First-principles data

BaAuSn(11-20) surface (P-6m2, #187), 12.2 Å thick film
functional: PBEsol
average DOS within approximately ±0.2 eV of the Fermi level: 0.614 states/eV per atom

Zn2InSb2 (P-3m1)
functional: r²SCAN+SOC
average DOS within approximately ±0.2 eV of the Fermi level: 0.318 states/eV per atom

MgTi2C(11-20) surface (R-3m, #166), 7.7 Å thick film
functional: PBEsol
average DOS within approximately ±0.2 eV of the Fermi level: 0.948 states/eV per atom

Heusler MnRh2Al(110) surface, 8.4 Å thick film
functional: optB86b-vdW
average DOS within approximately ±0.2 eV of the Fermi level: 0.888 states/eV per atom
spin polarization ratio near the Fermi energy: 43.90 %
highest spin magnetic moment among all atomic sites: 3.760 μ_B

ScAsTe (P4/nmm), (100) surface, 7.8 Å film
functional: r2SCAN
average DOS within approximately ±0.2 eV of the Fermi level: 0.101 states/eV per atom

Ta8Ru (I4/mmm), (100) surface, 9.7 Å film
functional: r²SCAN+SOC
average DOS within approximately ±0.2 eV of the Fermi level: 0.885 states/eV per atom

HfPd4Al3(11-20) surface (R-3m, #166), 6.6 Å thick film
functional: HSE06
average DOS within approximately ±0.2 eV of the Fermi level: 0.328 states/eV per atom

La4GaSb(100) surface (C2/c, #15), 4.1 Å thick film
functional: BLYP
average DOS within approximately ±0.2 eV of the Fermi level: 1.796 states/eV per atom

Pt3Pd2Zn4(11-20) surface (P-3m1, #164), 8.5 Å thick film
functional: r²SCAN+D3(BJ)-ATM
average DOS within approximately ±0.2 eV of the Fermi level: 0.314 states/eV per atom

CaYCu2Ga4(110) surface (Amm2, #38), 8.9 Å thick film
functional: r2SCAN
remark: doubtful
average DOS within approximately ±0.2 eV of the Fermi level: 0.357 states/eV per atom

Ni2GaSi(110) surface (P4/mmm, #123), 7.9 Å thick film
functional: HSE06
average DOS within approximately ±0.2 eV of the Fermi level: 0.369 states/eV per atom

YRe4Si2(001) surface (P4_2/mnm, #136), 10.3 Å thick film
functional: r²SCAN+D3(BJ)
average DOS within approximately ±0.2 eV of the Fermi level: 0.479 states/eV per atom

PdNi2P, (010) film, about 8 Å thick (on the ordered crystal's own axes), with Pt for the outermost Pd
functional: OFR2
average DOS within approximately ±0.2 eV of the Fermi level: 0.624 states/eV per atom

La2Pd2Ge, (100) surface slab, ~11 Å thick, indexed on the ordered crystal's axes, outermost La replaced by Y
functional: r2SCAN
average DOS within approximately ±0.2 eV of the Fermi level: 0.578 states/eV per atom

LuPdAl(10-10) surface (P-62m, #189), 18.6 Å thick film
functional: BEEF-vdW
average DOS within approximately ±0.2 eV of the Fermi level: 0.685 states/eV per atom

Hf4SnSe9Te (Cm, #8), freestanding sheet, layer number N = 1
functional: rVV10
average DOS within approximately ±0.2 eV of the Fermi level: 0.174 states/eV per atom

Cu2InSeS2(010) surface (Cc, #9), 17.4 Å thick film
functional: MVS
average DOS within approximately ±0.2 eV of the Fermi level: 0.592 states/eV per atom

CrB-type MnB
functional: HSE06
average DOS within approximately ±0.2 eV of the Fermi level: 0.254 states/eV per atom
spin polarization ratio near the Fermi energy: -11.65 %
highest spin magnetic moment among all atomic sites: 2.879 μ_B

Ti3GaN(100) surface (P4/mbm, #127), 5.7 Å thick film
functional: PBEsol
average DOS within approximately ±0.2 eV of the Fermi level: 1.244 states/eV per atom

MnP-type PtSi
functional: GAM
average DOS within approximately ±0.2 eV of the Fermi level: 0.233 states/eV per atom

Hf2V2C3(001) surface (C2/m, #12), 14.9 Å thick film
functional: HISS
average DOS within approximately ±0.2 eV of the Fermi level: 0.140 states/eV per atom
spin polarization ratio near the Fermi energy: 50.39 %
highest spin magnetic moment among all atomic sites: 1.351 μ_B

Y3Sc7 (C2/m, #12)
functional: HSE06
average DOS within approximately ±0.2 eV of the Fermi level: 1.479 states/eV per atom

tetra-auricupride (AuCu)
functional: PBEsol
average DOS within approximately ±0.2 eV of the Fermi level: 0.292 states/eV per atom

Hf4C3 (R-3m), (10-11) surface, 8.5 Å film
functional: N12
average DOS within approximately ±0.2 eV of the Fermi level: 0.672 states/eV per atom

ScAgZnAl(110) surface (F-43m, #216), 4.5 Å thick film
functional: HSE06
average DOS within approximately ±0.2 eV of the Fermi level: 0.663 states/eV per atom

Fe5Co6Si(001) surface (Immm, #71), 5.9 Å thick film
functional: r2SCAN
average DOS within approximately ±0.2 eV of the Fermi level: 0.608 states/eV per atom
spin polarization ratio near the Fermi energy: -43.58 %
highest spin magnetic moment among all atomic sites: 3.194 μ_B

Pt3Cu4(11-20) surface (R3m, #160), 6.7 Å thick film
functional: r2SCAN
average DOS within approximately ±0.2 eV of the Fermi level: 0.721 states/eV per atom

Sc2Pt2Ga3Al(010) surface (Cm, #8), 10.5 Å thick film
functional: PBEsol
average DOS within approximately ±0.2 eV of the Fermi level: 0.522 states/eV per atom

Zr6PdSe2, (10-10) film, about 13 Å thick (on the ordered crystal's own axes)
functional: LDA
average DOS within approximately ±0.2 eV of the Fermi level: 0.989 states/eV per atom

MgZnIn, (11-20) surface slab, approximately 9 Å thick, with Al on the outermost In sites
functional: HSE06
average DOS within approximately ±0.2 eV of the Fermi level: 0.417 states/eV per atom

Y2Cu2Ga(110) surface (Cmmm, #65), 11.6 Å thick film
functional: PBEsol
average DOS within approximately ±0.2 eV of the Fermi level: 0.712 states/eV per atom

PtPdSi4 (R-3m, #166)
functional: MS-B86bl
average DOS within approximately ±0.2 eV of the Fermi level: 0.319 states/eV per atom